1. monoclinic C$_{13}$H$_{18}$O$_2$S$_5$ in C2/c: r²SCAN+rVV10 calculated smallest direct gap 2.37 eV
2. orthorhombic C$_2$H$_5$ClZn in Pbca: DFT-HSE06 calculated smallest direct gap 4.83 eV, calculated energy gap including spin-orbit interaction 4.78 eV
3. monoclinic Cs$_3$Nd$_2$ScTe$_6$ in C2/m: DFT-HSE06 (remark: 4f levels left out) calculated smallest direct gap 2.37 eV, calculated energy gap including spin-orbit interaction 1.49 eV, calculated lowest direct energy gap with spin–orbit effects 2.17 eV
4. monoclinic Ba$_2$AcPuO$_6$ in P2$_1$/c: DFT-HSE06 calculated smallest direct gap 3.27 eV
5. rhombohedral K$_2$CdNiCl$_6$ in R$\bar{3}$m: r²SCAN+U+rVV10 calculated smallest direct gap 2.85 eV
6. tetragonal CaCuRhF$_6$ in P4$_2$nm: DFT-r2SCAN calculated smallest direct gap 0.72 eV
7. AgPtO2 in C2/m: DFT-HSE06 calculated smallest direct gap 1.87 eV, calculated energy gap including spin-orbit interaction 1.24 eV, calculated lowest direct energy gap with spin–orbit effects 1.91 eV
8. NaLiF2 in R-3m: DFT-r2SCAN calculated smallest direct gap 8.24 eV
9. tetragonal TlAlTe$_2$ in I4/mcm: r²SCAN+rVV10 calculated smallest direct gap 0.88 eV, calculated energy gap including spin-orbit interaction 0.67 eV
10. trigonal Na$_4$UO$_2$(CO$_3$)$_3$: DFT-HSE06 calculated smallest direct gap 4.27 eV, calculated energy gap including spin-orbit interaction 4.03 eV, calculated lowest direct energy gap with spin–orbit effects 4.03 eV
11. monoclinic Au$_2$O$_2$(SO$_4$) in Pc: DFT-HSE06 calculated smallest direct gap 2.68 eV, calculated energy gap including spin-orbit interaction 2.61 eV, calculated lowest direct energy gap with spin–orbit effects 2.65 eV
12. triclinic Mn$_5$Sn(PO$_4$)$_6$ in P1: DFT-HSE06 calculated smallest direct gap 2.31 eV, calculated energy gap including spin-orbit interaction 1.95 eV
13. C22H24CdCl2N8O2S2 in P-1: DFT-HSE06 calculated smallest direct gap 4.20 eV, calculated energy gap including spin-orbit interaction 4.18 eV
14. monoclinic CuC$_{32}$N$_8$Cl$_{16}$ in C2/m: r²SCAN+rVV10 calculated smallest direct gap 1.09 eV
15. triclinic Mn$_3$Cr$_3$V$_2$O$_{16}$ in P1: DFT-HSE06 calculated smallest direct gap 1.99 eV
16. triclinic Li$_2$CrV(PO$_4$)$_2$(OH)$_2$ in P$\bar{1}$: DFT-HSE06 calculated smallest direct gap 3.40 eV